DFT results

| crystal | case | theory | remark | result |
|---|---|---|---|---|
| NH<sub>2</sub>/H-terminated Si(100)-(2×1) (one of each per dimer, all NH<sub>2</sub> on the same side of the dimer row) | reaction Si-H* + RuCp2 → Si-Ru(C5H5)* + CpH (RuCp2 = bis(cyclopentadienyl)ruthenium), slab cell with a surface area of 1.18 nm² | r2SCAN+rVV10 | - | Ru-Si distance of the bond formed in the reaction, in the product geometry 2.42 Å |
| bare TiN(100) | Mo(CO)6 adsorbed on a full inhibitor layer of trichloro(propyl)silane (bound by Si(nPr)Cl3 → SiC3H7Cl2* + Cl*; 1.7 per nm²), 1.78 nm² cell | transition-state theory on r2SCAN+rVV10 | not checked against measurements; with estimated vibrations | k<sub>B</sub> T² d ln k<sub>des</sub>/dT for molecular desorption at 250 °C 1.11 eV; log10(ν<sub>des</sub> / s⁻¹) for desorption of the intact molecule at 250 °C 18.9; common logarithm of k<sub>des</sub> in s⁻¹ for the molecularly adsorbed species leaving intact at 150 °C 5.6; common logarithm of k<sub>des</sub> in s⁻¹ for the molecularly adsorbed species leaving intact at 250 °C 8.2; common logarithm of k<sub>des</sub> in s⁻¹ for the molecularly adsorbed species leaving intact at 350 °C 9.9 |
| model SiOCH: methylated a-SiO<sub>2</sub>, 2.8 Si-CH<sub>3</sub> nm⁻², 1.4 OH nm⁻² | reaction O-H* + Ni(dmap)2 → O-Ni(dmap)* + Hdmap (Ni(dmap)2 = bis(1-dimethylamino-2-propoxo)nickel) at a full inhibitor layer of (dimethylamino)trimethylsilane (bound by SiMe3(NMe2) + H* → SiC3H9* + C2H7N; 0.7 per nm²), slab cell with a surface area of 1.45 nm² | optB88-vdW//r2SCAN+rVV10 | not checked against measurements; one patch of a glass that a learned potential made; the slab may have a lower form | energy change of reaction from isolated reactants to adsorbed products -0.39 eV; reaction energy including product desorption, relative to the separated reactants 0.91 eV |
| bare Co(0001) | reaction Ru(PhEt)(Et-chd) → Ru(PhEt)* + Et-chd* (Ru(PhEt)(Et-chd) = (1-ethyl-1,4-cyclohexadiene)(ethylbenzene)ruthenium), 1.47 nm² cell, gas at 10 Pa | transition-state theory on r2SCAN+rVV10 | this method missed its lab check on sticking probabilities; from a constrained structure, not a true saddle; with estimated vibrations | log10 k<sub>r</sub> (reverse reaction, k<sub>r</sub> in s⁻¹) at 250 °C -7.7; log10 of the reaction probability at 250 °C 0.0 |
| amorphous Al2O3 with 7.2 OH per nm² | reaction O-H* + MoO2(acac)2 → O-MoO2(acac)* + Hacac (MoO2(acac)2 = bis(acetylacetonato)dioxomolybdenum) at a full inhibitor layer of acetic acid (bound by AcOH + OH* → C2H3O2* + H2O; 5.4 per nm²), less one molecule per cell,, 1.11 nm² cell | optB88-vdW//r2SCAN+rVV10 | not checked against measurements; one patch of a glass that a learned potential made; the inhibitors move aside, over an unknown barrier; the reference layer relaxed to a lower form; the slab has a lower form | transition-state level, with the zero of energy at the separated reactants 0.99 eV; surface reaction barrier starting from the adsorbed state 2.44 eV; energy change of reaction from isolated reactants to adsorbed products 0.88 eV; reaction energy including product desorption, relative to the separated reactants -0.20 eV |
| bare Ru(0001) | reaction [C6H5N]H* + Rh(acac)3 → [C6H5N]Rh(acac)2* + Hacac (Rh(acac)3 = tris(acetylacetonato)rhodium) at a full inhibitor layer of aniline (bound by aniline → C6H6N* + ½ H2; 1.9 per nm²), 1.57 nm² cell | r2SCAN+rVV10 | not checked against measurements; the top may be a constrained point on the way into the layer | transition-state level, with the zero of energy at the separated reactants 0.49 eV; surface reaction barrier starting from the adsorbed state 1.51 eV |
| clean tungsten-terminated WC(0001) | tricarbonyl(2,3-dimethylbutadiene)ruthenium adsorbed, slab cell with a surface area of 0.88 nm² | RPBE//r2SCAN+rVV10 | not checked against measurements | molecular adsorption energy (negative if bound) -2.49 eV |
| pristine W(110) | reaction HfCpCl3 → C5H4Cl3Hf* + H* (by C-H scission; HfCpCl3 = trichloro(cyclopentadienyl)hafnium) at a full inhibitor layer of butanethiol (bound by BuSH → C4H9S* + ½ H2; 6.1 per nm²), less one molecule per cell,, slab cell with a surface area of 1.48 nm² | optB88-vdW//r2SCAN+rVV10 | not checked against measurements; the inhibitors move aside, over an unknown barrier; the reference layer relaxed to a lower form | transition-state level, with the zero of energy at the separated reactants 1.02 eV; surface reaction barrier starting from the adsorbed state 1.68 eV; change in transition-state energy on inhibition, inhibited minus uninhibited, most favourable site on each surface 3.22 eV; energy change of reaction from isolated reactants to adsorbed products -0.20 eV |
| amorphous HfO<sub>2</sub> with 6.7×10¹⁴ OH/cm² | reaction O-H* + Mo(PhEt)2 → O-Mo(PhEt)(PhEt·H)* (Mo(PhEt)2 = bis(ethylbenzene)molybdenum), slab cell with a surface area of 1.19 nm² | rev-vdW-DF2//r2SCAN+rVV10 | not checked against measurements; one patch of a glass that a learned potential made | energy change of reaction from isolated reactants to adsorbed products -0.73 eV |
| model Ru native oxide: disordered RuO<sub>2</sub> overlayer on Ru(0001), 3.8 OH per nm² | reaction HfCp(OMe)3 → Hf(C5H5)(OMe)2* + OMe* (HfCp(OMe)3 = (cyclopentadienyl)trimethoxohafnium), slab cell with a surface area of 1.57 nm² | r2SCAN+rVV10 | one patch of a glass that a learned potential made; the saddle may be that of another motion | Bader charge of the reacting Ru atom at the transition state 1.35 e; Bader charge of the reacting Hf atom at the transition state 2.52 e |
| hydroxylated hexagonal La2O3(0001), with 10.0 OH per nm² | reaction MoF6 → MoF5* + F*, 1.20 nm² cell | HSE06-D3(BJ)//r2SCAN+rVV10 | r2SCAN+rVV10 missed its lab check on barriers; includes a surface proton's move; other bonds change too; the slab has a lower form; the surface has many forms, and lower ones may exist | surface reaction barrier starting from the adsorbed state 0.90 eV |
| uncovered Pt(111) vs. NH<sub>2</sub>/NH-terminated amorphous Si<sub>3</sub>N<sub>4</sub> (4.3 and 4.3 per nm² respectively) | initial uptake of tris(acetylacetonato)ruthenium with no inhibitor, under 10 Pa of precursor | transition-state theory on optB88-vdW//r2SCAN+rVV10 (no better than guessing on published processes) | r2SCAN+rVV10 missed its lab check on sticking probabilities; first steps on ideal surfaces, not a film's selectivity; one patch of a glass that a learned potential made; the limits are for a further step that takes 1 s or no time; the slab has a lower form; this approach missed its lab check on selectivity; uptake on Pt(111) may be too high | lower limit of log10 of the uptake-rate ratio Pt(111)/Si<sub>3</sub>N<sub>4</sub> at 350 °C 8.5; upper end of the range of log10(rate on Pt(111) / rate on Si<sub>3</sub>N<sub>4</sub>) for uptake at 350 °C 9.6 |
| GaN(0001) with 75% of the surface Ga atoms bearing OH and 25% bearing H<sub>2</sub>O | reaction MoCl5 → MoCl5* (in which the surface's O-H bond parts), slab cell with a surface area of 1.05 nm² | HSE06-D3(BJ)//r2SCAN+rVV10 | r2SCAN+rVV10 missed its lab check on barriers; from a constrained structure, not a true saddle; the polar slab has an unscreened field; the slab has a lower form | transition-state level, with the zero of energy at the separated reactants -0.56 eV |
| pristine Cu(111) | reaction CoCp(CO)2 → Co(C5H5)(CO)* + CO* (CoCp(CO)2 = dicarbonyl(cyclopentadienyl)cobalt) at a full inhibitor layer of acetylacetone (enol) (bound by Hacac → C5H7O2* + ½ H2; 2.7 per nm²), slab cell with a surface area of 1.48 nm² | r2SCAN+rVV10 | not checked against measurements; a higher saddle may lie on the way; the inhibitors move aside, over an unknown barrier | transition-state level, with the zero of energy at the separated reactants -0.55 eV; surface reaction barrier starting from the adsorbed state 0.21 eV; change in transition-state energy on inhibition, inhibited minus uninhibited, most favourable site on each surface 0.53 eV |
| Co native oxide surface model: wurtzite CoO(0001), 5.7 OH/nm², all bridging | reaction O-H* + HfCl4 → O-HfCl3* + HCl at a full inhibitor layer of butylphosphonic acid (bound by BuPO3H2 → PC4H10O3* + H*; 2.8 per nm²), slab cell with a surface area of 1.40 nm² | r2SCAN+rVV10 | an unconfirmed saddle; other bonds change too | length of the reacting H–Cl bond in the transition-state structure 1.82 Å; length of the reacting Hf–O bond in the transition-state structure 2.22 Å; length of the reacting O–H bond in the transition-state structure 1.04 Å; length of the reacting Hf–Cl bond in the transition-state structure 3.64 Å |
| amorphous WO3 with 4.1 OH per nm² (a model of tungsten's native oxide) | reaction O-H* + MoCl5 → O-MoCl4* + HCl at a full inhibitor layer of trimethoxy(propyl)silane (bound by Si(nPr)(OMe)3 + H* → SiC5H13O2* + CH4O; 2.0 per nm²), less one molecule per cell,, 1.46 nm² cell, gas at 10 Pa | transition-state theory on r2SCAN+rVV10 | not checked against measurements; from a constrained structure, not a true saddle; one patch of a glass that a learned potential made; with estimated vibrations | log10 of the site-normalised net rate (s⁻¹) at 250 °C, parallel reactions not considered -1.4; log10 of the site-normalised net rate (s⁻¹) at 400 °C, parallel reactions not considered -1.1; log10 of the site-normalised net rate (s⁻¹) at 550 °C, parallel reactions not considered -0.9 |